First-principles data

Ni15HfSi4 [P4/mmm, No. 123] / r²SCAN / absorption of a small sphere in water (400 to 700 nm): 16 μm²/μm³ / absorption of a small sphere in water (700 to 1350 nm): 2.6 μm²/μm³
AuCa6Sb2 [P-62m, No. 189] / r²SCAN+rVV10 / absorption of a small sphere in water (400 to 700 nm): 19 μm²/μm³ / absorption of a small sphere in water (700 to 1350 nm): 7.7 μm²/μm³